First-principles data

We ran an optimally tuned hybrid (PBE-based, with a spin-orbit correction) on SbAs3O6 (P21, #4) and found that its offset of the lowest direct gap above the band gap, calculated with the optimally tuned hybrid is 0.18 eV.
When TaBi2YBa4O12 (P2/m, #10) is calculated with an optimally tuned hybrid (PBE-based, with a spin-orbit correction), the offset of the lowest direct gap above the band gap, calculated with the optimally tuned hybrid is 0.88 eV.
When Cs5Ta2Nb3O10F10 (I4/m) is calculated with an optimally tuned hybrid (PBE-based, with a spin-orbit correction), the offset of the lowest direct gap above the band gap, calculated with the optimally tuned hybrid is 0.05 eV.
When ReWCaKO8 (P2/c, #13) is calculated with an optimally tuned hybrid (PBE-based, with a spin-orbit correction), the offset of the lowest direct gap above the band gap, calculated with the optimally tuned hybrid is 0.00 eV.